Calculated properties

With r²SCAN, we obtain for a neutral Sn vacancy (site 1 of 4) in Y3Sn7 in Cmmm (30-atom cell) a density of states within about 0.4 eV of the Fermi energy of 0.364 states/eV per atom.

Calculations on a neutral Nb-on-Ta antisite defect (Nb_{Ta}) (site 2 of 2) in TaNbAsP in Pc (supercell of 32 atoms) with r²SCAN yield an average displacement of first-nearest-neighbor atoms away from the defect site of 0.003 Å and a largest displacement of a host atom of 0.009 Å.

Calculations on the (0001) surface of Ta2NbCo9 in R-3m (d_slab = 12.3 Å) with GGA-PBEsol yield a nearest-neighbor distance averaged over all atoms of 2.471 Å, a slab thickness between the outermost nuclei of 10.26 Å and a smallest interatomic separation of 2.416 Å.

Calculations on Pd2Cu in I4/mmm with HISS yield a calculated E_gap of 0.00 eV.

With vdW-DF3-opt2, we obtain for the (100) surface of ordered Rb0.5Li0.5Br in Immm (d_slab = 8.5 Å) an electron affinity χ of 2.46 eV.

Calculations on SrTaF7 in P21/m with DD-r²SCANH yield a calculated largest energy gap near the Fermi level of 11.00 eV and a calculated E_gap (HOMO-LUMO) of 11.00 eV.

With HSE06, we obtain for the (10-10) surface of ZrTaAlC in P6_3mc (d_slab = 10.9 Å) an electron work function of 3.97 eV.

Calculations on InSbTe4 in C2/m with GGA-PBEsol yield a density of states within about 0.2 eV of the Fermi energy of 0.580 states/eV per atom, a Voigt–Reuss–Hill shear modulus of 9.55 GPa, a Young's modulus (Voigt–Reuss–Hill average) of 27.06 GPa, a νH of 0.417, a polycrystalline P-wave velocity of 3.122 km/s and a vt (polycrystal) of 1.178 km/s.

Calculations on the (11-20) surface of AuCuGa2O4 in P-6m2 (d_slab = 4.5 Å) with r²SCAN+D4 yield a specific surface energy of 1.40 J m-2.

With PBEsol+SOC, we obtain for the (11-20) surface of BaMoF6 in R-3m (3.7 Å film) (remark: doubtful: it includes the strain energy of another functional's geometry) a specific surface energy of 0.20 J m-2.

With HSE06, we obtain for the (010) surface of SrSnS2 in Cm (d_slab = 8.8 Å) a calculated minimum direct band gap of 1.412 eV.

Calculations on Ba2SrB2O6 in C2/m with HSE06 yield a formation energy per atom of -2.91 eV atom⁻¹.

With HSE06, we obtain for Si substituting for Zn in ZnV2O4 in I41/amd (1 in 4) (remark: not the ground state; doubtful: it includes the strain energy of another functional's geometry) a substitutional energy of -0.81 eV.

With GGA-PBEsol, we obtain for Cu2P in P4/nmm a formation energy per atom of -0.05 eV atom⁻¹.

Calculations on a thin (001)-oriented layer of Sc3Ir2Ga4 (slab thickness of about 14 Å, indexed in the ordered cell, Ga atoms nearest the surface replaced with Al) with HSE06 yield a calculated E_gap of 0.00 eV.

With HSE06, we obtain for a Ga dopant on a Ni site (Ga_{Ni}) (4-fold site) in Ni2Mo3O8 in P6_3mc (1 in every 4 substituted) (remark: doubtful: the run may have ended in a false, metastable or unconverged electronic or spin state) a total spin magnetic moment of the cell of 5 μB.

With HSE06, we obtain for the (11-20) surface of NiAs-type TiSe in P63/mmc (5.0 Å film) a density of states within about 0.2 eV of the Fermi energy of 0.327 states/eV per atom.

Calculations on LaAuO3 in P2_1/m with HSE06 yield a length of lattice vector a of 3.979 Å, a lattice parameter b of 6.587 Å and a cell parameter along the c axis of 6.181 Å.

With r²SCAN, we obtain for Sr8Pd5Au in I-4 a formation energy per atom of -0.55 eV atom⁻¹.

Calculations on the (110) surface of antifluorite Li2S in Fm-3m (22.1 Å film) with SCAN (remark: doubtful: it includes the strain energy of another functional's geometry) yield a specific surface energy of 0.61 J m-2.

With r²SCAN+D3(BJ)-ATM, we obtain for a Ge dopant on a Pd site (Ge_{Pd}) in NiAs-type palladium monotelluride (1 in every 16 substituted) a density of states within about 0.4 eV of the Fermi energy of 0.505 states/eV per atom.

Calculations on a Nb dopant on a Ta site (Nb_{Ta}) in Ta2Pt3S2Se8 in P-1 (1 in every 4 substituted) with r²SCAN+rVV10 (remark: doubtful: it includes the strain energy of another functional's geometry) yield a substitutional energy of -0.20 eV.

Calculations on Ti2V10CrMo3 in Pmmm with PET-OMat-S (machine-learned potential) yield an atomic volume of 14.1 Å³/atom.

With GGA-PBEsol, we obtain for NaCNS in Pnma a formation energy per atom of -0.34 eV atom⁻¹. Experimentally, NaCNS (Pnma) has a formation enthalpy of -175 kJ/mol (298 K).